Calculated properties

Q: What does DFT-PBEsol give for B impurity in the Σ27 (115)/[1-10] symmetrical tilt grain boundary of fcc Cu (one solute per 1.00 nm² of boundary area) (remark: only its sign in r2SCAN was checked against measurements)?
A: The Rice-Wang embrittlement energy per solute atom, signed negative for embrittlers and positive for cohesion enhancers, solute at its lowest-energy site on either fracture surface is -0.02 eV.